crystal & symmetry & system & method & remark & result \\
\hline
Y3NiCu2Al3 & P31m & neutral Cu antisite on the Y site (CuY), 27 atoms/cell & DFT (PBEsol) & - & average DOS within approximately ±0.4 eV of the Fermi level 0.691 states/eV per atom \\
BaCaZn2Sn2 & P-3m1 & neutral Ba vacancy, 24-atom cell & DFT (PBEsol) & doubtful: it relaxed to a cell whose proportions differ from the given one's by over 8% & average DOS within approximately ±0.4 eV of the Fermi level 0.346 states/eV per atom \\
RhCo7 & P-6m2 & Ir replacing Co (IrCo) (site 1 of 3), sublattice concentration 1/21 & optB88-vdW & - & average DOS within approximately ±0.4 eV of the Fermi level 1.267 states/eV per atom; spin polarization near E_F -13.09 %; net spin magnetisation per cell 32.68 μB; largest on-site spin moment 1.634 μB \\
Zr2CuAs4 & P-4m2 & neutral Zr antisite on the Cu site (ZrCu), 28 atoms/cell & SG4 & - & average DOS within approximately ±0.4 eV of the Fermi level 0.333 states/eV per atom \\
Zr4O & Pm-3m & - & BEEF-vdW & - & average DOS within approximately ±0.4 eV of the Fermi level 0.859 states/eV per atom \\
InGa4P2Sb3 & Cm & - & HSE06 hybrid DFT & - & average DOS within approximately ±0.4 eV of the Fermi level 0.010 states/eV per atom \\
SrPt3Ga2 & P6/mmm & neutral Ga-on-Pt antisite, 36-atom cell & HSE06 hybrid DFT & - & average DOS within approximately ±0.4 eV of the Fermi level 0.274 states/eV per atom \\
Pt3Pd13 & Amm2 & - & r2SCAN meta-GGA & - & average DOS within approximately ±0.4 eV of the Fermi level 1.611 states/eV per atom \\
IrNiGe2 & Pmc21 & neutral Ge-site vacancy (VGe) (next to 2 Ge, 4 Ir and 2 Ni), 32 atoms/cell & HSE06 hybrid DFT & - & average DOS within approximately ±0.4 eV of the Fermi level 0.255 states/eV per atom \\
Ba3Nb4O12 & Im-3m & K replacing Ba (KBa), sublattice concentration 1/6 & BLYP & - & average DOS within approximately ±0.4 eV of the Fermi level 0.160 states/eV per atom \\
RuS & - & sheet & DFT (PBEsol) & - & average DOS within approximately ±0.4 eV of the Fermi level 0.316 states/eV per atom \\
MoP & P3m1 & In substituting for Mo, 1 in 18 & DFT (PBEsol) & - & average DOS within approximately ±0.4 eV of the Fermi level 0.393 states/eV per atom \\